compound, space group, system, method, remark, result
ZnAl2Se3S, P1, -, DFT (r2SCAN), -, ion-clamped dielectric constant 5.41; vibrational part of the static dielectric constant 2.71; refraction index 2.33; n_max − n_min 0.015; electronic zero-frequency reflectivity R(0) 0.159; electronic part of the polarisability (αel) 23.2 Å³ per formula unit
zinc beryllium selenide Zn3BeSe4, P-43m, -, DFT (r2SCAN), -, "max. thickness-shear k² 0.0 %; max. e31,f (clamped film) 0.04 C/m2; highest figure of merit for piezoelectric energy harvesting 0.02 GPa"
ScRu3C, Pm-3m, -, DFT (r2SCAN), -, mean vibrational wavenumber of the Sc sublattice 211 cm^-1; mean vibrational wavenumber of the Ru sublattice 177 cm^-1; mean vibrational wavenumber of the C sublattice 606 cm^-1
strontium indium phosphide SrIn2P2, R-3m, -, r2SCAN+rVV10 and r2SCAN, -, electron Fröhlich coupling constant 0.227; polaron binding energy for electrons 8.4 meV; electron polaron effective mass 0.11 mₑ; valence-band Fröhlich constant 0.334; polaron binding energy for holes 13 meV; h⁺ polaron eff. mass 0.18 mₑ
ZnBeS2, I-42d, at 300 K, DFT (r2SCAN), -, Λ_median of heat-carrying phonons 250 nm; median vg (heat carriers) 3.5 km s⁻¹; median phonon lifetime (heat-carrying modes) 72 ps
monoclinic AgO, -, temp. 600 K, DFT (r2SCAN), -, cubic-to-harmonic force ratio in percent at classical thermal displacements 26; percentage contribution of four-phonon processes to the scattering of heat-carrying phonons 23; coherences' conductivity κC as a percentage of total lattice thermal conductivity 9
strontium titanium vanadium oxide Sr3TiV2O9, C2, -, r2SCAN+U, -, average on-site force constant of Sr 102 N/m; average on-site force constant of Ti 336 N/m; average on-site force constant of V 349 N/m; average on-site force constant of O 183 N/m
Tl2PbZrSe4, C2/c, electrons, r2SCAN + SOC, "The undoped crystal's own electrons and holes change the coefficient by 10 μV/K or more up to 10¹⁸ per cm³ at 900 K, and the second set's often at heavier doping and lower temperature too. Those values hang on the gap, and on giving electrons and holes the same relaxation time. r2SCAN usually makes a gap too narrow. HSE06 gives these bands a gap of 0.82 eV", maximum PF/τ at room temperature 2.8 ×10¹⁰ W/(m K² s); maximum PF/τ at 600 K 7.3 ×10¹⁰ W/(m K² s); maximum PF/τ at 900 K 12 ×10¹⁰ W/(m K² s)
HgCdTe2, Cm, electrons, r2SCAN + SOC, "The undoped crystal's own electrons and holes change the coefficient by 10 μV/K or more up to 10¹⁸ per cm³ at 600 K and up to 10¹⁸ at 900 K, and the second set's often at heavier doping and lower temperature too. Those values hang on the gap, and on giving electrons and holes the same relaxation time. r2SCAN usually makes a gap too narrow. HSE06 gives these bands a gap of 0.45 eV", "Seebeck coefficient (1e+18 cm⁻³ doping, 900 K) -106 uV/K; Seebeck coefficient (1e+19 cm⁻³ doping, 900 K) -107 uV/K"
barium antimonide Ba5Sb4, Cmce, -, r2SCAN+rVV10, -, dω_max/dP 4.4 cm-1/GPa; Grüneisen parameter of the highest-frequency mode 0.90; min. Grüneisen γ (modes ≥ 50 cm-1) 0.2; K0 31 GPa
Ba2ZnTeO6, Fm-3m, electrons, HSE06 + SOC, -, maximum PF/τ at room temperature 2.1 ×10¹⁰ W/(m K² s); maximum PF/τ at 600 K 5.8 ×10¹⁰ W/(m K² s); maximum PF/τ at 900 K 10 ×10¹⁰ W/(m K² s)
cobalt manganese titanium oxide CoMn2TiO6, R3, temp. 600 K, r2SCAN+U, -, ω at 50% κph accumulation 79 cm^-1; ω at 90% κph accumulation 205 cm^-1
CrB-type VB, -, -, DFT (r2SCAN), -, total e–ph coupling constant 0.20; share of the total EPC constant due to the three lowest-frequency phonon branches 39 %; superconducting critical temperature Tc 0.00 K; anisotropic Tc 0.00 K; electronic specific heat coefficient γ including electron-phonon enhancement 1.6 mJ/(K² mol of formula units); DOS at EF summed over both spin channels 0.29 per eV per atom
CaPt(BO3)2, R-3, temp. 300 K, DFT (r2SCAN), -, "median group velocity of heat-carrying phonons along the direction of lowest thermal conductivity 2.2 km s⁻¹; median τph (heat carriers, lowest-κ direction) 23 ps"
magnesium chromium tin selenide MgCr2SnSe6, R3, temp. 300 K, DFT (r2SCAN), -, ω at 50% κph accumulation 43 cm^-1; ω at 90% κph accumulation 102 cm^-1
iron zirconium oxide Fe2ZrO5, Cmcm, temp. 600 K, r2SCAN+U, -, phonon frequency below which 50% of the heat is carried for a grain size of 100 nm 83 cm^-1; phonon frequency below which 90% of the heat is carried for a grain size of 100 nm 347 cm^-1
MgTeO4, P2/c, temp. 600 K, DFT (r2SCAN), -, cubic-to-harmonic force ratio in percent at classical thermal displacements 19; percentage contribution of four-phonon processes to the scattering of heat-carrying phonons 6; coherences' conductivity κC as a percentage of total lattice thermal conductivity 8
TmNi4In intermetallic, F-43m, -, DFT (r2SCAN), -, Drude plasma energy 3.5 eV; rms Fermi velocity 0.30 ×10⁶ m/s; DOS at EF summed over both spin channels 0.75 per eV per atom; total e–ph coupling constant 0.24; electron-phonon coupling parameter for transport 0.26; phonon energy at which the cumulative transport electron-phonon coupling reaches half its total 16 meV
Ag2TeCl6, R-3, -, r2SCAN+rVV10, -, "maximum phonon frequency 279 cm^-1; ωLO,max at Γ 279 cm^-1; first moment of the normalized phonon density of states 127 cm^-1; θD (from mean phonon frequency) 244 K; largest gap in the phonon spectrum 30 cm^-1; vibrational energy at 0 K 23.7 meV per atom"
BaGe2O5, Cmce, temp. 600 K, DFT (r2SCAN), -, lattice contribution to the thermal conductivity parallel to a 3.5 W/m·K; κph ∥ b 2.7 W/m·K; LTC along the c-axis 1.4 W/m·K
potassium bismuth oxide K3BiO4, P-1, -, DFT (r2SCAN), -, average on-site force constant of K 44 N/m; average on-site force constant of Bi 483 N/m; average on-site force constant of O 139 N/m
scandium zirconium oxide Sc3ZrO6, P21/m, -, DFT (r2SCAN), -, root-mean-square displacement of oxygen atoms along a at 298 K 0.067 Å; root-mean-square displacement of oxygen atoms along b at 298 K 0.070 Å; rms thermal displacement of O atoms parallel to c at 298 K 0.067 Å
MnPS3, R-3, -, r2SCAN+rVV10, -, one-dimensional rms displacement of Mn atoms at 0 K 0.053 Å; one-dimensional rms displacement of P atoms at 0 K 0.046 Å; one-dimensional rms displacement of S atoms at 0 K 0.054 Å
BaCaO2, Pnma, at 300 K, DFT (r2SCAN), -, cubic-to-harmonic force ratio in percent at classical thermal displacements 17; percentage contribution of four-phonon processes to the scattering of heat-carrying phonons 8; coherences' conductivity κC as a percentage of total lattice thermal conductivity 10